{"formula": "AlPt3Mn", "sg": "C2/c, monoclinic", "xc": "r²SCAN", "N_3d(EF) of Mn in states/(eV·Mn atom)": 0.22, "N_5d(EF) of Pt in states/(eV·Pt atom)": 0.27, "N_3p(EF) of Al in states/(eV·Al atom)": 0.24}
{"formula": "PbCa3Te4", "sg": "Pmmm, orthorhombic", "xc": "r²SCAN+rVV10 shifted to the HSE06 gap", "RI (long-wavelength limit)": 2.86, "clamped-ion dielectric permittivity ε(∞)": 8.20, "real refractive index (589 nm)": 3.60, "Δn(λ → ∞)": 0.262, "birefringence at 589 nm": 1.325, "direct-transition absorption onset at α = 1 × 10⁴ cm⁻¹ [eV]": 2.14}
{"formula": "Hf6CN5", "sg": "C2/m, monoclinic", "xc": "r²SCAN", "bare Drude plasma energy [eV]": 6.48, "smallest principal Drude plasma energy ħω_p [eV]": 5.92, "energy of the lowest-lying plasmon [eV]": 3.12, "width of the transparency window above the plasmon [eV]": 0.00, "localised surface plasmon Q factor (−ε1/ε2) for 633 nm light": 6.0, "total solar absorptance of an opaque surface [%]": 15}
{"formula": "SnBi3K3Te8", "sg": "R-3m, rhombohedral", "xc": "r²SCAN+rVV10", "avg. Bader vol. (K) [Å3]": 23.3, "avg. Bader vol. (Bi) [Å3]": 26.4, "avg. Bader vol. (Sn) [Å3]": 21.2, "avg. Bader vol. (Te) [Å3]": 47.8}
{"formula": "RbK5Bi2", "sg": "P3m1", "xc": "r²SCAN+rVV10", "mean net atomic charge of Rb from Bader analysis [e]": 0.66, "mean net atomic charge of K from Bader analysis [e]": 0.70, "mean net atomic charge of Bi from Bader analysis [e]": -2.07}
{"formula": "alpha-magnesium diphosphate", "xc": "HSE06", "calculated minimum vertical gap between the valence and conduction bands [eV]": 7.33, "calculated electronic band gap Eg with SOC included [eV]": 7.28}
{"formula": "YPSe4", "sg": "P-1, triclinic", "xc": "r²SCAN+rVV10", "volume per atom [Å³ per atom]": 27}
{"formula": "BaO2F3", "sg": "P-1, triclinic", "xc": "r²SCAN+rVV10", "single-crystal elastic constant C24 [GPa]": 2.3, "single-crystal elastic constant C25 [GPa]": -0.3, "single-crystal elastic constant C26 [GPa]": -1.1, "single-crystal elastic constant C34 [GPa]": 4.9, "single-crystal elastic constant C35 [GPa]": 1.2, "single-crystal elastic constant C36 [GPa]": -2.1}